PtPdSi₂(010) surface (Pmc2₁), film thickness 12.2 Å by PBEsol → DOS within ~0.2 eV of EF 0.447 states/eV per atom
Ti₂Sn₂MoSe₁₀ (C2), two-dimensional (2D) nanosheet, 2L by rev-vdW-DF2 (remark: doubtful: the cells may differ in a second way, such as a distortion that only some of them made, so their differences needn't come from the stated change) → DOS within ~0.2 eV of EF 0.315 states/eV per atom
Ta₃CN₂(010) surface (Amm2), film thickness 18.3 Å by PBEsol → DOS within ~0.2 eV of EF 0.350 states/eV per atom
ordered Si₁.₅Ge₀.₅C(100) surface (I-4m2), film thickness 4.9 Å by PBE+D3(BJ) (remark: doubtful) → DOS within ~0.2 eV of EF 0.347 states/eV per atom
LiFeP (P4/nmm) by PBE → DOS within ~0.2 eV of EF 0.520 states/eV per atom
GaSn (P63/mmc), (10-10) surface, 7.6 Å film by PBE → DOS within ~0.2 eV of EF 0.549 states/eV per atom
TiNbO4 (I-4m2), (100) surface, 5.9 Å film by PBE → DOS within ~0.2 eV of EF 0.353 states/eV per atom, spin polarization near EF 19.83 %, largest on-site spin moment 0.170 μB
fcc palladium(111) surface, film thickness 17.9 Å by WC → DOS within ~0.2 eV of EF 2.130 states/eV per atom
Hf₃S₂Se₂Te₂ (C2/m), two-dimensional (2D) nanosheet, 2L by rev-vdW-DF2 (remark: doubtful: the average over energy may be far from the value at the Fermi level itself, and can even change the other way) → DOS within ~0.2 eV of EF 0.088 states/eV per atom
zincblende tantalum monocarbide by PBEsol → DOS within ~0.2 eV of EF 0.363 states/eV per atom, mean magnitude of the group velocity on the Fermi surface 6.908 10⁵ m/s
Nb₄CoSi(101) surface (P4/mcc), film thickness 5.8 Å by AM05 → DOS within ~0.2 eV of EF 1.085 states/eV per atom
CaMnBi₂(100) surface (P4/nmm), film thickness 9.1 Å by LDA (remark: not the ground state) → DOS within ~0.2 eV of EF 0.733 states/eV per atom, spin polarization near EF 7.43 %, largest on-site spin moment 3.777 μB
FeNi₃B₂(110) surface (Fmm2), film thickness 5.4 Å by PBEsol (remark: not the ground state) → DOS within ~0.2 eV of EF 0.897 states/eV per atom, spin polarization near EF -47.22 %, largest on-site spin moment 2.490 μB
TaN (P63/mmc) by PBE → DOS within ~0.2 eV of EF 0.260 states/eV per atom, mean magnitude of the group velocity on the Fermi surface 4.780 10⁵ m/s
Ag (Fm-3m) by revPBE → DOS within ~0.2 eV of EF 0.271 states/eV per atom, mean magnitude of the group velocity on the Fermi surface 14.11 10⁵ m/s
PdTiMoS₆ (Cm), two-dimensional (2D) nanosheet, 1 ML by PBE+D3(BJ) → DOS within ~0.2 eV of EF 0.229 states/eV per atom
Cu₂SnBi(11-20) surface (P-6m2), film thickness 4.2 Å by PBEsol (remark: doubtful) → DOS within ~0.2 eV of EF 0.396 states/eV per atom
ordered Ta₀.₅Nb₀.₅C(11-20) surface (R-3m), film thickness 9.4 Å by r2SCAN+SOC (remark: doubtful) → DOS within ~0.2 eV of EF 0.336 states/eV per atom
HfSnS₄ (C2/m) by WC → DOS within ~0.2 eV of EF 0.094 states/eV per atom
SnGeO4, (010) film, about 7 Å thick (on the ordered crystal's own axes), with Se for the outermost O by PBEsol → DOS within ~0.2 eV of EF 0.240 states/eV per atom
LuNi₂Ge₂ (I4/mmm) by AM05 → DOS within ~0.2 eV of EF 0.646 states/eV per atom
RhPb₂ (I4/mcm) by PBEsol → DOS within ~0.2 eV of EF 0.543 states/eV per atom
WMoVS6 (Cm) by rev-vdW-DF2 → DOS within ~0.2 eV of EF 0.382 states/eV per atom
CoNiAl₂(110) surface (P4/mmm), film thickness 6.1 Å by PBEsol → DOS within ~0.2 eV of EF 0.612 states/eV per atom, largest on-site spin moment 0.000 μB
C49 TiSi2 (Cmcm) by RPBE → DOS within ~0.2 eV of EF 0.272 states/eV per atom
ZrAgZnC₂(100) surface (I-4m2), film thickness 4.1 Å by PBE → DOS within ~0.2 eV of EF 0.562 states/eV per atom
CuO (P42/mmc) by PW91 → DOS within ~0.2 eV of EF 0.546 states/eV per atom, mean magnitude of the group velocity on the Fermi surface 2.999 10⁵ m/s
MoAl12 (Im-3), (001) surface, 3.8 Å film by PBE → DOS within ~0.2 eV of EF 0.714 states/eV per atom
CoWP (Pnma), (010) surface, 7.5 Å film by LDA → DOS within ~0.2 eV of EF 0.990 states/eV per atom
Sn3Ge2 (P4/mbm) by PBE → DOS within ~0.2 eV of EF 0.491 states/eV per atom
ordered NiGe₀.₅Si₀.₅(110) surface (Pmm2), film thickness 4.6 Å by PBE → DOS within ~0.2 eV of EF 0.403 states/eV per atom
TiMo(100) surface (Cmmm), film thickness 6.3 Å by PBEsol → DOS within ~0.2 eV of EF 1.491 states/eV per atom